{"formula": "molecule of O₂ occupying an interstice in an amorphous oxide of In and Zn in the atomic ratio 1:1", "xc": "HSE06 hybrid DFT", "remark": "a learned potential made the glass; not checked against measurements, and a related check on crystals missed; the sites that gave a value needn't be typical", "std. dev. of the (0/-1) CTL over sites bordering voids [eV]": 0.35}
{"formula": "molecule of O₂ occupying an interstice in an amorphous oxide of In and Ga in the atomic ratio 1:1", "xc": "HSE06 hybrid DFT", "remark": "a learned potential made the glass; not checked against measurements, and a related check on crystals missed", "std. dev. of the (0/-2) CTL over sites bordering voids [eV]": 0.25, "std. dev. of the (0/-1) CTL over sites bordering voids [eV]": 0.29, "std. dev. of the (-1/-2) CTL over sites bordering voids [eV]": 0.41}
{"formula": "O₂_i molecule in a-In-Ga-Zn-O at an In:Ga:Zn atomic ratio of 5:1:3", "xc": "DD-PBE0", "remark": "a learned potential made the glass; not checked against measurements, and a related check on crystals missed; the sites that gave a value needn't be typical", "std. dev. of the (0/-2) CTL over sites bordering voids [eV]": 0.34}
{"formula": "molecule of O₂ occupying an interstice in an amorphous oxide of In and Zn in the atomic ratio 1:5", "xc": "HISS", "remark": "a learned potential made the glass; not checked against measurements, and a related check on crystals missed", "std. dev. of the (-1/-2) CTL over sites bordering voids [eV]": 0.57}